compound & space group & system & theory & remark & result \\
\hline
La2AuAl6Ge4 & R-3m & - & BEEF-vdW & - & density of states within about 0.4 eV of the Fermi level 0.321 states/eV per atom \\
Fe2Pt & Fd-3m & - & MS-PBEl & - & density of states within about 0.4 eV of the Fermi level 0.574 states/eV per atom; spin polarisation near the Fermi level -26.05 %; largest spin moment on one atom 2.771 μB \\
MoCo5 & R-3c & neutral antisite Co on the Mo sublattice, supercell of 36 atoms & r2SCAN+rVV10 & - & density of states within about 0.4 eV of the Fermi level 0.954 states/eV per atom; spin polarisation near the Fermi level -47.87 %; net spin moment of the cell 46.33 μB; largest spin moment on one atom 1.908 μB \\
SnGeSi & P-3m1 & - & MN15-L & - & density of states within about 0.4 eV of the Fermi level 0.215 states/eV per atom \\
Y4AlCl5 & P-1 & - & r2SCAN+SOC & - & density of states within about 0.4 eV of the Fermi level 0.356 states/eV per atom \\
A15 V3Ir & - & Au substituting for Ir, sublattice concentration 1/8 & r2SCAN & - & density of states within about 0.4 eV of the Fermi level 0.814 states/eV per atom \\
Ta4Al3 & P6/mmm & W substituting for Ta (8-fold site), sublattice concentration 1/16 & HSEsol & - & density of states within about 0.4 eV of the Fermi level 0.593 states/eV per atom \\
Zr3AlC2 MAX phase & P6_3/mmc & - & v2-sregTM & - & density of states within about 0.4 eV of the Fermi level 0.294 states/eV per atom \\
Hf5Si3 & P6_3/mcm & In substituting for Si, sublattice concentration 1/12 & HSE06 & - & density of states within about 0.4 eV of the Fermi level 0.360 states/eV per atom \\
VNb2TaC4 & P4/mmm & - & PBEsol & doubtful: the cells may differ in a second way, such as a distortion that only some of them made, so their differences needn't come from the stated change & density of states within about 0.4 eV of the Fermi level 0.451 states/eV per atom \\
FeCo3Rh4As8 & Cm & - & HSE06 & - & density of states within about 0.4 eV of the Fermi level 0.336 states/eV per atom \\
PdAu6Sn & P-6m2 & Pb substituting for Sn, 1 in 6 & r2SCAN+rVV10 & - & density of states within about 0.4 eV of the Fermi level 0.309 states/eV per atom \\
WCrMn4 & F-43m & Ni substituting for Cr, sublattice concentration 1/4 & HSE06 & - & density of states within about 0.4 eV of the Fermi level 0.732 states/eV per atom \\
Li2IrI2Br4 & C2/m & - & rVV10 & - & density of states within about 0.4 eV of the Fermi level 0.598 states/eV per atom; shear modulus (Hill average) 6.51 GPa; Young's modulus (Hill average) 17.62 GPa; highest zone-centre vibration of the computed cell 276.9 cm⁻¹; energy of mixing from Li2IrBr6 and Li2IrI6 in the P-31m structure -2.481 meV/atom; Poisson's ratio (Hill average) 0.354 \\
LaY2Cu2Al7 & C2/m & neutral antisite La on the Al sublattice (6-fold site), supercell of 36 atoms & SG4 & - & density of states within about 0.4 eV of the Fermi level 0.453 states/eV per atom \\
Pd5Au2Cu & I4/mmm & neutral Cu-on-Au antisite, 32-atom cell & HISS & - & density of states within about 0.4 eV of the Fermi level 0.457 states/eV per atom \\
HfNb2Al2 & P4/mbm & - & r2SCAN & - & density of states within about 0.4 eV of the Fermi level 0.627 states/eV per atom \\
Y2IrNiB2N2 & P-4m2 & neutral antisite B on the Ni sublattice, supercell of 32 atoms & TASK & - & density of states within about 0.4 eV of the Fermi level 0.253 states/eV per atom \\
ScCu2O4 & I4_1/a & neutral interstitial H atom, supercell of 28 atoms & HSE06 & - & density of states within about 0.4 eV of the Fermi level 0.035 states/eV per atom; spin polarisation near the Fermi level 91.06 %; net spin moment of the cell 5 μB; largest spin moment on one atom 0.697 μB \\
MgPt12Ga3 & P4/mmm & neutral Ga vacancy (site 1 of 2), supercell of 32 atoms & r2SCAN+SOC & - & density of states within about 0.4 eV of the Fermi level 0.687 states/eV per atom \\
AgCu4 & P4/nmm & - & PBEsol+SOC & - & density of states within about 0.4 eV of the Fermi level 0.300 states/eV per atom \\
CaZn4Si3 & P4/mmm & neutral antisite Zn on the Si sublattice (5-fold site), supercell of 32 atoms & r2SCAN+D3(BJ)-ATM & - & density of states within about 0.4 eV of the Fermi level 0.204 states/eV per atom \\
YPt4Ga2Al & R-3m & In substituting for Al, sublattice concentration 1/4 & rMS-RPBEl & - & density of states within about 0.4 eV of the Fermi level 0.285 states/eV per atom \\
AlB2-type yttrium disilicide & - & Bi substituting for Si, sublattice concentration 1/16 & optB88-vdW & - & density of states within about 0.4 eV of the Fermi level 0.506 states/eV per atom \\
FeSN & Pmn2_1 & - & MS1 & - & density of states within about 0.4 eV of the Fermi level 0.149 states/eV per atom; spin polarisation near the Fermi level -7.72 %; largest spin moment on one atom 0.749 μB \\
Mo2Ru5 & R-3m & - & LDA & - & density of states within about 0.4 eV of the Fermi level 1.134 states/eV per atom \\
InAl3B4As8 & Cm & C substituting for As (site 7 of 8), sublattice concentration 1/24 & PBEsol & doubtful: it relaxed to a cell whose proportions differ from the given one's by over 8% & density of states within about 0.4 eV of the Fermi level 0.100 states/eV per atom \\
Sc3Ir2Co & P-3m1 & - & r2SCAN & - & density of states within about 0.4 eV of the Fermi level 0.335 states/eV per atom; spin polarisation near the Fermi level 7.61 %; largest spin moment on one atom 1.361 μB \\
TiMo7 & P4/mmm & neutral Mo vacancy (site 3 of 4), supercell of 32 atoms & r2SCAN & - & density of states within about 0.4 eV of the Fermi level 0.680 states/eV per atom \\
V5B2P & I4/mcm & neutral vanadium vacancy (14-fold site), supercell of 32 atoms & r2SCAN & - & density of states within about 0.4 eV of the Fermi level 0.477 states/eV per atom \\
Ti4PdS8 & C2/m & - & TM & - & density of states within about 0.4 eV of the Fermi level 0.368 states/eV per atom \\
Nb4NiPt & P2/m & - & PBEsol & - & density of states within about 0.4 eV of the Fermi level 0.798 states/eV per atom; energy of mixing from Nb2Pt and Nb2Ni in the Fmmm structure -7.501 meV/atom \\